DFT results

According to transition-state theory on rev-vdW-DF2//r2SCAN+rVV10, the reaction O-SiH(NMe2)2* + OH → O-SiH(NMe2)(OH)* + NMe2 (ligand's substitution by a radical; following O-H* + SiH(NMe2)3 → O-SiH(NMe2)2* + HNMe2; the grafted Si is bonded to one O of the surface) on low-cristobalite SiO<sub>2</sub>(101) carrying 4.9 single (Q³) SiOH groups per 100 Å² (periodic cell with a 1.63 nm² cross section) (remark: not checked against measurements; a higher saddle may lie on the way; an electron probably moves, or a bond changes, on adsorption; the products lie above the transition state; the surface has already gained unpaired spins) has a log10 k for the surface reaction of the adsorbed reactant (k in s⁻¹, 100 °C) of 10.0, a log10 k for the surface reaction of the adsorbed reactant (k in s⁻¹, 200 °C) of 10.7, a log10 k for the surface reaction of the adsorbed reactant (k in s⁻¹, 300 °C) of 11.1 and a log10 k for the surface reaction of the adsorbed reactant (k in s⁻¹, 400 °C) of 11.5.